## tetragonal NaAgCu$_{2}$Cl$_{4}$ (I$\bar{4}$2m)
HSE results
computed bandgap energy: 2.61 eV

## KVS2 (C2/c)
HSE results
computed bandgap energy: 1.95 eV

## LiFeN (Pnma)
HSE results
computed bandgap energy: 0.82 eV

## monoclinic AgMg$_{2}$InSe$_{4}$ (Cm)
HSE results
computed bandgap energy: 1.16 eV

## YCr3(BO3)4 (R32)
HSE results
computed bandgap energy: 4.82 eV

## monoclinic HgRhTeO$_{6}$ (C2/c)
HSE results
computed bandgap energy: 1.46 eV

## rhombohedral Cs$_{4}$La$_{3}$YO$_{8}$ (R$\bar{3}$m)
HSE results
computed bandgap energy: 3.83 eV

## Co(O2)F4 (P-1)
r2SCAN+U+rVV10 results
computed bandgap energy: 0.00 eV